Simulation summary

Formula	Symmetry	System	Theory	Result
Sc₂PtSi₃(111) surface	No. 69	-	the study of adsorption in the RPA (on RPBE's orbitals and structures)	ΔE_RPA(top − best non-top site) for CO -0.16 eV
orthorhombic yttrium nickelate perovskite	-	-	r2SCAN meta-GGA	average volume per atom 10 A^3/atom
ZnMoO4	P2/c	-	r2SCAN+rVV10	single-particle level of the hole polaron measured from the VBM 1.37 eV; self-trapping energy for holes 0.36 eV
Zn₂Mn₃O₈	No. 186	-	r2SCAN meta-GGA	average volume per atom 10 A^3/atom
ScZr6N8	Fm-3m	-	r2SCAN meta-GGA	elongation of the equilibrium morphology 1; equilibrium morphology flatness 1; Wulff-averaged surface energy 1.49 J m-2; energy of formation of a 5 nm nanocrystal -1.728 eV atom⁻¹
Ca2Rh3Zn	R-3m	(10-11) surface	r2SCAN meta-GGA	molecular N₂ adsorption energy (DFT, r2SCAN) -1.50 eV
PdV2O6	C2/c	-	r2SCAN meta-GGA	enthalpy of formation -2.0 eV atom⁻¹
Zr2Ag3	P4/nmm	(110) surface	r2SCAN+rVV10	work function φ 4.3 eV